| formula | space group | case | method | result | measured |
|---|---|---|---|---|---|
| rock-salt AgBr | Fm-3m | - | r²SCAN+rVV10 | conduction-band density of states effective mass 0.22 m_e; electron effective mass in the lightest direction 0.22 m_e; m*e along the heaviest axis 0.22 m_e; CB to CB+1 separation ΔE at the CBM k-point 5.00 eV; valence-band DOS effective mass 5.19 m_e; smallest principal effective mass of holes 0.66 m_e | electron mass 0.29 m_e, hole mass 1.71 m_e (single crystal, polaron mass; one of two values from band anisotropy, cyclotron resonance) |
| orthorhombic SnHfO4 | Cmmm | - | DD-r²SCANH with spin-orbit coupling | lowest direct band-to-band transition energy minus band gap in DD-r2SCANH 0.00 eV | - |
| Ruddlesden-Popper ZrSr2O4 | - | - | r²SCAN+rVV10 | mass density 5.11 g/cm^3; signed distance to the hull of all other phases (positive above) 39 meV atom⁻¹; atomization energy per atom 6.48 eV atom⁻¹ | - |
| tetragonal MoCrMgO4 | P4_122 | - | r²SCAN+U | E_form -2.4 eV atom⁻¹ | - |
| orthorhombic CuCsO2 | Immm | start: r²SCAN | GW (G0W0 from r²SCAN) | calculated VBM–CBM gap 3.1 eV | - |
| cubic YBa2PO6 | Fm-3m | - | HSE06 hybrid DFT | calculated VBM–CBM gap 6.1 eV | - |
| rhombohedral CaSb2S4 | R-3m | - | r²SCAN+rVV10, averaged at 300 K | average effective mass of holes 1.28 m_e | - |
| LiBa2TcO6 | Fm-3m | - | HSE06 hybrid DFT | calculated VBM–CBM gap 2.2 eV | - |